{"compound": "monazite CePO4", "method": "r2SCAN+U shifted to the HSE06 gap", "refractive index n_b at 589 nm": 1.73, "index of refraction at 589 nm almost perpendicular to the ab-plane": 1.74, "refractive index at 589 nm for light polarized at 5° to a": 1.77, "measured": "refractive index = 1.795 (monazite, at 589 nm)"}
{"compound": "C4H4N6O2", "space_group": "P21/c", "method": "r2SCAN+rVV10 shifted to the HSE06 gap", "589 nm refractive index for polarization 15° off the c-axis": 1.62, "refractive index at 589 nm for light polarized at 15° to a": 1.97, "refractive index n_b at 589 nm": 2.04}